DFT results

Calculations on monoclinic Hf2 Mo1 O10 W1 (Cm) with PBEsol yield a mixing energy relative to HfMoO₅ and HfWO₅ in the Pm structure of 1.073 meV/atom.